Q: What does DFT-r2SCAN give for ZrSi2O6 [C222] (remark: doubtful)?
A: The m_h* (harmonic average over directions) is 1.950 mₑ.

Task: estimate the DFT-PBEsol result for Ta2ZrCaO8 [C2] (-1.5% biaxial strain in the (100) plane, other dimensions held).
Answer: m_h* (harmonic average over directions) 2.027 mₑ, strain energy 7.568 meV atom⁻¹ and mean in-plane stress (negative in compression) -6.700 GPa

Q: What does DFT-PBEsol give for zinc-blende SiGe [F-43m] (+1.5% biaxial strain in the (001) plane, other dimensions held)?
A: The m_h* (harmonic average over directions) is 0.123 mₑ, the strain energy is 5.526 meV atom⁻¹ and the mean in-plane stress (negative in compression) is 2.663 GPa.

Task: estimate the PBEsol+D3 result for Ga3AlO6 [Cm] (+1.6% uniaxial strain along [010]) (remark: doubtful).
Answer: m_h* (harmonic average over directions) 3.711 mₑ

Q: What does LAK give for SnK2GeO4 [C2] (remark: doubtful)?
A: The m_h* (harmonic average over directions) is 5.234 mₑ.

Task: estimate the DFT-PBEsol result for RbH8InN4 [P4/n] (+0.75% biaxial strain in the (001) plane).
Answer: m_h* (harmonic average over directions) 2.992 mₑ, strain energy -0.091 meV atom⁻¹ and mean in-plane stress (negative in compression) 0.024 GPa

Q: What does WC give for an isolated sheet of indium(I) bromide (InBr)?
A: The m_h* (harmonic average over directions) is 0.480 mₑ.

Task: estimate the DFT-PBE result for Al2InAsP2 [Cm].
Answer: m_h* (harmonic average over directions) 0.240 mₑ

Task: estimate the PBE+D3(BJ) result for MoWSe4 [P-6m2] (+1.2% biaxial strain in the (0001) plane).
Answer: m_h* (harmonic average over directions) 0.812 mₑ, strain energy 3.777 meV atom⁻¹ and mean in-plane stress (negative in compression) 2.603 GPa

Q: What does TPSS give for GeSi3O8 [Cmmm] (+0.8% biaxial strain in the (001) plane)?
A: The m_h* (harmonic average over directions) is 1.283 mₑ, the strain energy is 1.429 meV atom⁻¹ and the mean in-plane stress (negative in compression) is 3.704 GPa.

Q: What does DFT-PBEsol give for hafnium titanate (HfTiO4) [P-4m2] (at 12 GPa) (remark: doubtful)?
A: The m_h* (harmonic average over directions) is 1.380 mₑ.

Q: What does PBE+D3 give for ZnCdLi2P2 [R3m] (-4.5% uniaxial strain along [1-100])?
A: The m_h* (harmonic average over directions) is 0.236 mₑ.